Computed values

Q: What does PBEsol give for Ca2Zn2Sb2O (P63/mmc)?
A: The bulk modulus is 59 GPa.

Task: estimate the PBEsol result for W3Ta8Mo (#71).
Answer: bulk modulus 239 GPa

Q: What does PET-MAD-S 1.6 (machine-learned potential) give for Ca2HfZrSb2P2 (P2/m)?
A: The bulk modulus is 68 GPa.

Q: What does PET-OMAD-S (machine-learned potential) give for RbLiMgTe2 (I-4m2)?
A: The bulk modulus is 19 GPa.

Task: estimate the HSE06 result for Zr3TiBi2Sb2 (#156).
Answer: bulk modulus 97 GPa

Task: estimate the PBEsol result for Si2SeS3 (#5).
Answer: bulk modulus 26 GPa

Task: estimate the PBEsol result for AuInSn (P4/nmm).
Answer: bulk modulus 75 GPa

Task: estimate the PBEsol result for CuAgCdGeS2Te2 (C2).
Answer: bulk modulus 57 GPa

Q: What does PBEsol give for Ta2Pd3RhAl2 (I4mm)?
A: The bulk modulus is 211 GPa.

Q: What does PBEsol give for K2TeO3 (Cc)?
A: The bulk modulus is 24 GPa.

Q: What does PBEsol give for Zr2W3N5 (#187)?
A: The bulk modulus is 326 GPa.

Q: What does PBEsol give for Lu2MnCo2 (#71)?
A: The bulk modulus is 110 GPa.

Task: estimate the PBEsol result for NiAu3In8 (Pm-3m).
Answer: bulk modulus 77 GPa

Task: estimate the PBEsol result for TaVN2 (#25).
Answer: bulk modulus 348 GPa

Task: estimate the PBEsol result for Cd4SSe2Te (#115).
Answer: bulk modulus 51 GPa

Q: What does PBEsol give for BaCdAl (I4/mmm)?
A: The bulk modulus is 25 GPa.

Q: What does PET-OMAD-S+D3(BJ) (machine-learned potential) give for Li4ZrS4 (#121)?
A: The bulk modulus is 31 GPa.

Q: What does PBEsol give for Ti2PtNiGe2 (#115)?
A: The bulk modulus is 163 GPa.

Q: What does PBE0 give for Fr2PI3Br2 (#8)?
A: The bulk modulus is 7 GPa.

Task: estimate the PET-OMAD-S (machine-learned potential) result for In4BSb5 (#44).
Answer: bulk modulus 47 GPa

Task: estimate the PBEsol result for FeRu3Si4 (#229).
Answer: bulk modulus 271 GPa

Task: estimate the PBEsol result for CoNi2Cd3 (P4/mmm).
Answer: bulk modulus 141 GPa

Task: estimate the vdW-DF2 result for LiAgAlGaS4 (#82).
Answer: bulk modulus 49 GPa

Task: estimate the PBEsol result for Sr2CaSnSe4 (#10).
Answer: bulk modulus 49 GPa